Computed values

compound & space group & system & method & result \\
\hline
LaNd2SnO & P4/mmm & - & SevenNet-0 (machine-learned potential) & bulk modulus B_0 74 GPa \\
C4H12Br6O4Ta2 & P-1 & under biaxial strain of -1.5% in the (001) plane & HSE06+D3 & maximum first-shell Ta–neighbour separation r_max 1.812 angstrom; strain perpendicular to the (001) plane 0.546 % \\